Calculations on Al substituting for Ti in antiferrodistortive TiSrO3 (charge +1, spin 1, about C1 symmetry, nucleus: O with 1 Al at 1.94 Å, 1 Ti at 2.15 Å and 3 Sr at 2.75 to 2.82 Å, with the most spin, mean of 2 alike) with r2SCAN on HSE06 geometries (remark: some of the distortion may be the host's own) yield a quadrupole coupling eQVzz/h of ¹⁷O of -9.70 MHz and a net spin on the atom (in its Voronoi cell) of 0.566 electrons.